Relaxed structures from a DFT study of EtOH adsorbed on α-quartz SiO2(10-10) with 7.6 vicinal silanols per nm²

They can include metastable forms and reference structures, such as a clean host or a free molecule. Learned potentials proposed many of the starting structures, and made any amorphous part.

A slab (C2H26O71Si30), relaxed in r2SCAN+rVV10 with the first 50 atoms held:
129
Lattice="11.1211 0 0 0.9374 11.7659 0 0 0 30" pbc="T T F"
O 2.27 1.44 5
O 9.13 3.794 5
O 4.869 6.147 5
O 11.729 8.5 5
O 7.468 10.853 5
H 1.326 1.627 5.058
H 8.186 3.98 5.058
H 3.925 6.333 5.058
H 10.785 8.686 5.058
H 6.524 11.04 5.058
H 9.507 0.821 5.15
H 5.245 3.174 5.15
H 0.985 5.527 5.15
H 7.845 7.88 5.15
H 3.584 10.234 5.15
O 10.154 1.363 5.607
O 5.894 3.716 5.607
O 1.633 6.069 5.607
O 8.493 8.422 5.607
O 4.232 10.776 5.607
Si 2.844 0.477 6.166
Si 9.704 2.83 6.166
Si 5.443 5.183 6.166
Si 1.182 7.536 6.166
Si 8.042 9.889 6.166
O 4.239 1.069 6.729
O 11.099 3.422 6.729
O 6.838 5.776 6.729
O 2.577 8.129 6.729
O 9.437 10.482 6.729
O 1.736 0.404 7.335
O 8.596 2.757 7.335
O 4.335 5.111 7.335
O 11.195 7.464 7.335
O 6.935 9.817 7.335
O 6.589 1.14 7.897
O 2.328 3.493 7.897
O 9.188 5.846 7.897
O 4.928 8.199 7.897
O 11.788 10.553 7.897
Si 5.005 1.33 8.123
Si 0.744 3.684 8.123
Si 7.604 6.037 8.123
Si 3.343 8.39 8.123
Si 10.203 10.743 8.123
Si 8.002 1.723 8.425
Si 3.741 4.076 8.425
Si 10.601 6.429 8.425
Si 6.34 8.782 8.425
Si 2.079 11.135 8.425
O 4.744 2.836 8.65
O 9.008 0.483 8.652
O 0.482 5.188 8.654
O 7.342 7.541 8.653
O 3.082 9.895 8.65
O 4.458 0.288 9.234
O 11.317 2.631 9.211
O 7.051 4.989 9.224
O 2.8 7.345 9.224
O 9.611 9.687 9.191
O 0.955 0.154 9.82
O 7.805 2.503 9.818
O 3.555 4.869 9.818
O 10.386 7.212 9.814
O 6.13 9.568 9.818
Si 0.665 1.639 10.389
Si 7.471 3.971 10.401
Si 3.209 6.335 10.41
Si 10.011 8.679 10.38
Si 5.816 11.038 10.418
O 2.021 2.217 11.065
O 8.802 4.535 11.13
O 11.317 9.281 11.112
O 7.146 11.603 11.143
O 4.517 6.903 11.183
O 6.224 3.836 11.418
O 1.929 6.207 11.386
O 8.751 8.537 11.375
O 4.572 10.919 11.447
O 10.584 1.565 11.452
O 8.603 0.009 12.224
O 2.579 9.301 12.219
O 4.3 2.29 12.424
O 11.146 4.641 12.396
Si 7.019 0.178 12.502
Si 2.716 2.565 12.481
Si 9.556 4.887 12.513
O 6.852 7.039 12.462
Si 1.011 9.591 12.463
Si 10.04 0.617 12.645
Si 5.26 7.26 12.575
Si 3.987 9.997 12.642
Si 5.764 2.944 12.691
Si 1.475 5.322 12.662
Si 8.332 7.673 12.684
O 6.785 1.721 12.926
O 2.527 4.115 12.867
O 9.354 6.439 12.874
O 11.989 11.145 12.867
O 5.016 8.804 12.974
O 2.076 1.625 13.664
O 9.001 3.932 13.719
O 11.605 8.636 13.681
O 7.527 10.955 13.699
O 4.72 6.276 13.765
H 2.514 0.011 13.894
H 1.146 1.75 13.915
H 10.67 8.689 13.947
O 10.113 1.463 14.023
H 9.681 2.342 14.021
O 5.897 3.847 14.028
H 8.069 4.003 13.981
H 5.458 4.724 14.025
O 1.619 6.208 14.005
H 3.783 6.32 14.014
H 1.191 7.091 14.002
O 8.558 8.57 14.003
H 8.165 9.48 13.98
O 3.825 10.873 13.995
H 6.921 11.224 14.475
H 4.527 1.628 15.085
H 5.128 11.116 15.2
O 5.953 11.441 15.615
C 4.803 1.052 15.974
H 5.767 1.421 16.325
H 2.78 0.804 16.673
C 3.738 1.182 17.038
H 3.603 2.23 17.309
H 4.013 0.621 17.931

A slab (C2H26O71Si30), relaxed in r2SCAN+rVV10 with the first 50 atoms held:
129
Lattice="11.1211 0 0 0.9374 11.7659 0 0 0 30" pbc="T T F"
O 2.27 1.44 5
O 9.13 3.794 5
O 4.869 6.147 5
O 11.729 8.5 5
O 7.468 10.853 5
H 1.326 1.627 5.058
H 8.186 3.98 5.058
H 3.925 6.333 5.058
H 10.785 8.686 5.058
H 6.524 11.04 5.058
H 9.507 0.821 5.15
H 5.245 3.174 5.15
H 0.985 5.527 5.15
H 7.845 7.88 5.15
H 3.584 10.234 5.15
O 10.154 1.363 5.607
O 5.894 3.716 5.607
O 1.633 6.069 5.607
O 8.493 8.422 5.607
O 4.232 10.776 5.607
Si 2.844 0.477 6.166
Si 9.704 2.83 6.166
Si 5.443 5.183 6.166
Si 1.182 7.536 6.166
Si 8.042 9.889 6.166
O 4.239 1.069 6.729
O 11.099 3.422 6.729
O 6.838 5.776 6.729
O 2.577 8.129 6.729
O 9.437 10.482 6.729
O 1.736 0.404 7.335
O 8.596 2.757 7.335
O 4.335 5.111 7.335
O 11.195 7.464 7.335
O 6.935 9.817 7.335
O 6.589 1.14 7.897
O 2.328 3.493 7.897
O 9.188 5.846 7.897
O 4.928 8.199 7.897
O 11.788 10.553 7.897
Si 5.005 1.33 8.123
Si 0.744 3.684 8.123
Si 7.604 6.037 8.123
Si 3.343 8.39 8.123
Si 10.203 10.743 8.123
Si 8.002 1.723 8.425
Si 3.741 4.076 8.425
Si 10.601 6.429 8.425
Si 6.34 8.782 8.425
Si 2.079 11.135 8.425
O 4.744 2.836 8.65
O 9.008 0.483 8.652
O 0.482 5.189 8.653
O 7.342 7.541 8.653
O 3.082 9.895 8.65
O 4.453 0.286 9.229
O 11.321 2.631 9.213
O 7.051 4.99 9.224
O 2.799 7.346 9.225
O 9.612 9.687 9.192
O 0.956 0.154 9.82
O 7.805 2.504 9.817
O 3.556 4.87 9.817
O 10.386 7.211 9.814
O 6.13 9.567 9.818
Si 0.675 1.64 10.39
Si 7.467 3.971 10.403
Si 3.204 6.334 10.411
Si 10.013 8.678 10.38
Si 5.817 11.04 10.414
O 2.036 2.215 11.059
O 8.797 4.533 11.137
O 11.321 9.278 11.111
O 7.149 11.61 11.128
O 4.506 6.904 11.192
O 6.217 3.837 11.414
O 1.921 6.202 11.382
O 8.755 8.536 11.379
O 4.577 10.92 11.447
O 10.599 1.571 11.46
O 8.612 0.007 12.199
O 2.583 9.303 12.218
O 4.306 2.287 12.433
O 11.142 4.639 12.404
Si 7.03 0.184 12.482
Si 2.722 2.56 12.482
Si 9.551 4.881 12.52
O 6.848 7.04 12.459
Si 1.015 9.591 12.461
Si 10.042 0.617 12.641
Si 5.257 7.261 12.579
Si 3.989 10.001 12.642
Si 5.77 2.942 12.693
Si 1.474 5.316 12.662
Si 8.329 7.668 12.682
O 6.801 1.725 12.907
O 2.526 4.11 12.864
O 9.348 6.435 12.882
O 11.989 11.143 12.868
O 5.018 8.806 12.982
O 2.074 1.615 13.655
O 8.996 3.928 13.727
O 11.611 8.633 13.679
O 7.546 10.951 13.674
O 4.724 6.282 13.777
H 2.519 0.02 13.901
H 1.151 1.753 13.92
H 10.675 8.682 13.94
H 8.177 9.493 13.94
O 10.093 1.452 14.025
H 9.663 2.332 14.025
O 5.921 3.846 14.026
H 8.06 3.99 13.982
H 5.474 4.717 14.035
O 1.625 6.205 14.003
H 3.782 6.31 14.014
H 1.199 7.089 13.997
O 8.543 8.572 14.002
O 3.829 10.878 13.993
H 6.918 11.165 14.452
H 5.117 11.062 15.161
O 5.972 11.181 15.623
H 6.246 9.121 15.747
C 6.226 9.997 16.406
H 8.36 10.287 16.406
H 5.406 9.871 17.119
C 7.543 10.166 17.119
H 7.754 9.286 17.728
H 7.518 11.042 17.769

A slab (C2H26O71Si30), relaxed in r2SCAN+rVV10 with the first 50 atoms held:
129
Lattice="11.1211 0 0 0.9374 11.7659 0 0 0 30" pbc="T T F"
O 2.27 1.44 5
O 9.13 3.794 5
O 4.869 6.147 5
O 11.729 8.5 5
O 7.468 10.853 5
H 1.326 1.627 5.058
H 8.186 3.98 5.058
H 3.925 6.333 5.058
H 10.785 8.686 5.058
H 6.524 11.04 5.058
H 9.507 0.821 5.15
H 5.245 3.174 5.15
H 0.985 5.527 5.15
H 7.845 7.88 5.15
H 3.584 10.234 5.15
O 10.154 1.363 5.607
O 5.894 3.716 5.607
O 1.633 6.069 5.607
O 8.493 8.422 5.607
O 4.232 10.776 5.607
Si 2.844 0.477 6.166
Si 9.704 2.83 6.166
Si 5.443 5.183 6.166
Si 1.182 7.536 6.166
Si 8.042 9.889 6.166
O 4.239 1.069 6.729
O 11.099 3.422 6.729
O 6.838 5.776 6.729
O 2.577 8.129 6.729
O 9.437 10.482 6.729
O 1.736 0.404 7.335
O 8.596 2.757 7.335
O 4.335 5.111 7.335
O 11.195 7.464 7.335
O 6.935 9.817 7.335
O 6.589 1.14 7.897
O 2.328 3.493 7.897
O 9.188 5.846 7.897
O 4.928 8.199 7.897
O 11.788 10.553 7.897
Si 5.005 1.33 8.123
Si 0.744 3.684 8.123
Si 7.604 6.037 8.123
Si 3.343 8.39 8.123
Si 10.203 10.743 8.123
Si 8.002 1.723 8.425
Si 3.741 4.076 8.425
Si 10.601 6.429 8.425
Si 6.34 8.782 8.425
Si 2.079 11.135 8.425
O 9.006 0.483 8.654
O 4.745 2.836 8.651
O 0.482 5.188 8.653
O 7.344 7.542 8.651
O 3.082 9.895 8.651
O 4.456 0.286 9.232
O 11.316 2.633 9.215
O 7.056 4.992 9.224
O 2.791 7.341 9.216
O 9.63 9.689 9.202
O 0.948 0.152 9.819
O 7.806 2.512 9.819
O 3.543 4.862 9.817
O 10.394 7.212 9.816
O 6.122 9.56 9.818
Si 0.65 1.633 10.392
Si 7.488 3.985 10.404
Si 3.206 6.333 10.401
Si 10.045 8.684 10.39
Si 5.825 11.035 10.413
O 2.001 2.203 11.082
O 8.819 4.551 11.134
O 11.364 9.272 11.113
O 7.195 11.582 11.082
O 4.525 6.892 11.151
O 10.557 1.549 11.445
O 6.241 3.882 11.429
O 1.937 6.213 11.392
O 8.79 8.556 11.395
O 4.619 10.934 11.477
O 2.635 9.32 12.231
O 9.547 11.717 12.261
O 4.319 2.278 12.37
O 11.159 4.654 12.412
O 6.874 6.994 12.384
Si 7.021 0.177 12.454
Si 2.734 2.55 12.477
Si 9.571 4.91 12.518
Si 5.286 7.234 12.535
Si 1.067 9.594 12.46
Si 10.042 0.598 12.649
Si 5.773 2.938 12.656
Si 1.499 5.317 12.667
Si 8.321 7.673 12.672
Si 4.053 10.002 12.684
O 6.831 1.738 12.839
O 2.547 4.105 12.851
O 9.366 6.46 12.898
O 5.067 8.772 12.944
O 0.888 11.144 12.873
O 2.149 1.621 13.688
O 9.012 3.947 13.722
O 4.76 6.236 13.725
O 11.663 8.632 13.68
O 7.383 11.026 13.664
H 1.22 1.714 13.948
O 10.091 1.456 14.022
H 9.69 2.349 13.992
O 5.867 3.773 14.045
H 8.077 4.016 13.969
H 5.448 4.662 14.043
O 1.658 6.194 14.015
H 3.831 6.304 13.999
H 1.244 7.083 14.011
O 8.432 8.576 14.003
H 10.738 8.703 13.958
H 7.999 9.46 13.976
H 3.605 11.743 14.003
O 3.93 10.826 14.052
H 7.087 11.534 14.468
H 7.65 1.917 15.423
H 5.355 1.568 15.49
O 5.909 0.816 15.731
H 9.176 11.281 15.752
C 7.171 1.329 16.212
C 8.034 0.159 16.609
H 8.992 0.52 16.987
H 6.98 1.985 17.066
H 8.486 11.332 17.384
